Formula & Symmetry & Theory & V/N [A^3/atom] \\
\hline
monoclinic S$_2$SeSn$_4$Te & Pm, no. 6 & r2SCAN+rVV10 & 27.5 \\